The band of the C-C stretch of CH bonded to two C and Hf (the higher in wavenumber of 2 such; 2 modes per cell) at the reacting site after the step O-Hf(C5H5)(NMe2)2* → O-HfH(C5H5)(NMe2)* + MeN=CH2 (earlier: HfCp(NMe2)3 binds at O-H and loses NMe2 as HNMe2) on Q³ α-cristobalite SiO2(101) surface (4.9 SiOH nm⁻²) (in-plane cell area of 1.6 nm²) was studied in r2SCAN+rVV10 (remark: not checked against measurements; the product may have lower forms), where its IR band intensity per simulation cell (electric field along the surface normal) equals 0.2 km/mol.